DFT results

Compound & Space group & Method & Strong-absorption edge at α = 10 × 10⁴ cm⁻¹ [eV] & Reflectivity at 589 nm [%] & RI at 589 nm & Extinction coefficient k at 589 nm & RI at 193 nm & Extinction coefficient k at 193 nm & measured \\
\hline
chalcopyrite AlCuS$_2$ & No. 122 & BEEF-vdW & 3.111 & 22.39 & 2.794 & 0.074 & 2.957 & 1.746 & refractive index 2.4 (chalcopyrite) \\